DFT results

| Crystal | System | Theory | Remark | Result |
|---|---|---|---|---|
| amorphous 3:2:1 indium-gallium-zinc oxide | O atom (bonded to 3 In and 1 Ga; 2.96 Å from the defect) at interstitial H (charge -1; as a hydroxyl; nearest metals Ga at 2.6 Å, In at 2.7 Å, In at 2.8 Å, In at 3.0 Å and In at 3.4 Å) | HSE06 on r²SCAN geometries | such values missed their lab check; a learned potential made the glass; it may ionize in a larger cell; metals trap two of the electrons, and in HSE06 such forms are almost never as stable as charge +1 | ¹⁷O quadrupole coupling C_Q (eQV_zz/h) -2.45 MHz |
| amorphous indium-gallium oxide (3:1 In:Ga) | O atom (bonded to 1 In and 2 Ga; 2.69 Å from the defect) at an O vacancy (charge 0; the missing O was bonded to 3 In and 1 Ga; nearest metals In at 1.8 Å, In at 2.0 Å, Ga at 2.1 Å, In at 2.7 Å and Ga at 3.7 Å) | LAK on r²SCAN geometries | such values missed their lab check; a learned potential made the glass; it may ionize in a larger cell | ¹⁷O quadrupole coupling C_Q (eQV_zz/h) 5.04 MHz |
| amorphous indium-zinc oxide (5:1 In:Zn) | O atom (neighbours In at 2.03 Å (which has 5 O), In at 2.07 Å (5 O), In at 2.13 Å (5 O); 3.86 Å from the defect) at an O vacancy with one H 2.3 Å away (charge -1; as H on metal; the missing O was bonded to 1 In and 2 Zn; the metals nearest to the vacant site are Zn at 1.5 Å, Zn at 1.6 Å, In at 1.8 Å, In at 3.0 Å and In at 3.7 Å) | HSE06 on r²SCAN geometries | such values missed their lab check; a learned potential made the glass; it may ionize in a larger cell; metals trap two of the electrons, and in HSE06 such forms are almost never as stable as charge +1 | ¹⁷O quadrupole coupling C_Q (eQV_zz/h) 5.73 MHz; η_Q 0.13 |
| amorphous 2:3:1 indium-gallium-zinc oxide | O atom (bonded to 2 In and 1 Ga; 2.58 Å from the defect) at an O vacancy with one H 2.0 Å away (charge -1; as H on metal; the missing O was bonded to 1 In and 2 Ga; the metals nearest to the vacant site are In at 1.5 Å, Ga at 2.0 Å, Ga at 2.6 Å, Zn at 3.3 Å and Ga at 3.4 Å) | LAK on r²SCAN geometries | such values missed their lab check; a learned potential made the glass; it may ionize in a larger cell; metals trap two of the electrons, and in HSE06 such forms are almost never as stable as charge +1 | ¹⁷O quadrupole coupling C_Q (eQV_zz/h) 4.67 MHz |